Simulation summary

[DFT (r2SCAN)] Ti3GaN2 (P6_3/mmc, No. 194), at 2.5 gigapascals: cell length a = 2.985 Å, lattice constant c = 18.05 Å, crystal density = 5.755 g/cm3, avg. NN distance rNN = 2.185 Å, d_min(Ga–first shell) = 2.751 Å, maximum distance from Ga to its first-shell neighbors = 2.985 Å
[hybrid DFT (HSE06)] FeIr6Cu (P4/mmm), -2.4% uniaxial strain along [110]: N(E) within ~0.2 eV of EF = 0.642 states/eV per atom, spin polarization near the Fermi level = -20.01 %, maximum atom-resolved spin moment = 3.606 μ_B
[DSH] C16H4Cl4N4 (P-1, No. 2), at 2 gigapascals: computed direct band gap = 2.965 eV
[DD-r²SCANH] tin(IV) sulfide (Fd-3m, No. 227), [001]–[110] shear strain: +2.4%: computed Eg = 2.3 eV [measured: unstrained SnS2 (hexagonal, P-3m1): band gap = 2.3 eV]
[hybrid DFT (HSE06)] MnFePtNi5 (Amm2, No. 38): E_f = -0.4 eV atom⁻¹
[PBEsol+DMFT] CoNi4Ru3 (Cmm2): computed Eg = 0.0 eV
[r²SCAN+D4] SbTeSe3 (P21/m) (remark: doubtful: it includes the strain energy of another functional's geometry): E_f = 0.0 eV atom⁻¹
[DFT (r2SCAN)] Ta3RhFe2Al3 (P-62m): E_f = -0.3 eV atom⁻¹